Calculated properties

ZnInF$_{4}$ (P1, No. 1)
functional: DFT (r2SCAN)
shear modulus G: 30.4 GPa
Young's modulus: 81.3 GPa
negative ratio of transverse to axial strain: 0.34
volumetric mass density: 5.70 g/cm³
bulk modulus of elasticity: 76.3 GPa
A$_{U}$: 1.2

W3Mo (P4/mmm)
functional: DFT (r2SCAN)
average Bader volume of W: 16.2 Å3
average Bader volume of Mo: 14.8 Å3

CaMnNiAs$_{2}$ (I$\bar{4}$m2, No. 119)
functional: DFT (r2SCAN)
Ca 3d projected DOS at the Fermi level (states/eV per Ca atom): 0.22
Mn 3d projected DOS at the Fermi level (states/eV per Mn atom): 0.48
Ni 3d projected DOS at the Fermi level (states/eV per Ni atom): 0.92
As 4s projected DOS at the Fermi level (states/eV per As atom): 0.030
As 4p projected DOS at the Fermi level (states/eV per As atom): 0.41

SrMg$_{6}$Cu$_{2}$ (P4/mmm, No. 123)
functional: DFT (r2SCAN)
formation energy from the elements: 0.0 eV per atom

tetragonal tungsten bronze Ba$_{3}$ZrTa$_{4}$O$_{15}$
functional: DFT (r2SCAN)
average Bader volume of Ba: 22.5 Å3
average Bader volume of Zr: 9.7 Å3
average Bader volume of Ta: 9.1 Å3
average Bader volume of O: 14.0 Å3

AgMnO$_{3}$ (Cmmm, No. 65)
functional: DFT (r2SCAN)
⟨μ$_{spin}$(Mn)⟩ including induced moments: 2.24 μ_B

C8H20Cl3NPd (C2/m)
functional: r2SCAN + SOC
spin splitting of the valence band: 0.00 meV
valence-band spin-splitting coefficient α: 0.00 eV Å
spin splitting Δ$_{CB}$: 0.00 meV
spin-splitting coefficient α$_{CB}$: 0.00 eV Å

Pd$_{14}$AgGe (Amm2, No. 38)
functional: DFT (r2SCAN)
zz component of the Ag electric-field-gradient tensor in its principal axis system: 5.29 ×10²¹ V/m²
asymmetry parameter η of the Ag EFG tensor: 0.05
zz component of the Ge electric-field-gradient tensor in its principal axis system: 2.70 ×10²¹ V/m²
asymmetry parameter η of the Ge EFG tensor: 1
absolute value of eQV_zz/h at the germanium nucleus: 12.8 MHz
maximum germanium nuclear quadrupole resonance (NQR) frequency: 1.95 MHz